Computed values

anatase (TiO2), Fe substituting for Ti, charge 0, spin 2, about D2d symmetry, nucleus: Ti with 6 O at 1.88 to 2.01 Å, 3.04 Å from the atom with the most spin, mean of 4 alike by PBEsol on HSE06 geometries (remark: hardly checked against measurements for such a metal) => ⁴⁷Ti Fermi contact term a_iso -0.80 MHz, axial component of the ⁴⁷Ti hyperfine tensor, (A∥ − a_iso)/2 -0.24 MHz